DFT results

PtSe₂(0001) on a BeTe(110) substrate
functional: r²SCAN+rVV10 with HSE06 band edges
remark: this method failed a lab check: a barrier's change between two metals on one substrate
n-type barrier height: 1.62 eV
p-type barrier height: 0.759 eV

YPt₃(100) on a MgO(100) substrate
functional: r²SCAN+rVV10 with HSE06 band edges
remark: this method failed a lab check: a barrier's change between two metals on one substrate
n-type barrier height: 3.54 eV
p-type barrier height: 3.15 eV

Ir(110) on a cubic C(111) substrate, lattice match 4
functional: r²SCAN+rVV10 with HSE06 band edges
remark: this method failed a lab check: a barrier's change between two metals on one substrate
n-type barrier height: 4.28 eV
p-type barrier height: 1.03 eV

Ta₂Se₃(101̄) on a Li₂Te(111) substrate
functional: r²SCAN+rVV10 with HSE06 band edges
remark: this method failed a lab check: a barrier's change between two metals on one substrate
n-type barrier height: 2.55 eV
p-type barrier height: 0.365 eV

Cmcm YGe(010) on Fm-3m NaBr(110)
functional: r²SCAN+rVV10 with HSE06 band edges
remark: this method failed a lab check: a barrier's change between two metals on one substrate
n-type barrier height: 0.397 eV
p-type barrier height: 4.94 eV

1L-PtS₂ in contact with Bi(0001)
functional: r²SCAN+rVV10 with HSE06 band edges
remark: this method failed a lab check: a barrier's change between two contacts, against spectra
n-type barrier height: 0.492 eV
p-type barrier height: 2.16 eV

ZrC(100) on a BaSe(100) substrate
functional: r²SCAN+rVV10 with HSE06 band edges
remark: this method failed a lab check: a barrier's change between two metals on one substrate
n-type barrier height: 1.12 eV
p-type barrier height: 1.54 eV

Fm-3m Co2FeAl(100) on P63mc BeO(10-10)
functional: r²SCAN+rVV10 with HSE06 band edges
remark: this method failed a lab check: a barrier's change between two metals on one substrate
n-type barrier height: 4.84 eV
p-type barrier height: 4.75 eV

Ta(110) on YOF(0001) (rhombohedral oxyfluoride structure)
functional: r²SCAN+rVV10 with HSE06 band edges
n-type barrier height: 2.59 eV

RhGe contact to InAs(110)
functional: r²SCAN with HSE06 band edges
remark: this method failed a lab check: a barrier's change between two contacts on one III–V crystal; this method failed a lab check: a barrier's change between two nitrides or other such compounds on Si or Ge
n-type barrier height: -0.379 eV
p-type barrier height: 0.629 eV

In(001) on a cubic GaN(100) substrate, lattice match 2
functional: r²SCAN+rVV10 with HSE06 band edges
remark: this method failed a lab check: a barrier's change between two metals on one substrate
n-type barrier height: 1.42 eV
p-type barrier height: 1.58 eV

film of Fe(110) on MgGa₂O₄(001) (spinel structure)
functional: r²SCAN+rVV10 with HSE06 band edges
n-type barrier height: 1.40 eV